Simulation summary

With hybrid DFT (HSE06), we obtain for B on Si's site next to interstitial H in Si2N2O in Cmc21 (charge -1, spin 1/2, about C1 symmetry, nucleus: Si with 1 O at 1.63 Å and 3 N at 1.72 to 1.73 Å, 2.84 Å from the atom with the most spin) (remark: this charge is never the stable one; the isotropic part lacks core polarization) a ²⁹Si isotropic hyperfine coupling constant of -1.82 MHz and a silicon-29 dipolar hyperfine coupling constant (A∥ − A_iso)/2 of -0.52 MHz.

Calculations on the hydrogen interstitial paired with the iron interstitial in diamond cubic silicon in Fd-3m (charge +1, spin 1, about Cs symmetry, nucleus: Si with 4 Si at 2.35 to 2.38 Å and 1 Fe at 2.83 Å, 2.83 Å from the atom with the most spin, mean of 2 alike) with PBEsol on HSE06 geometries (remark: the isotropic part lacks core polarization) yield a ²⁹Si isotropic hyperfine coupling constant of -7.63 MHz and a silicon-29 dipolar hyperfine coupling constant (A∥ − A_iso)/2 of -1.20 MHz.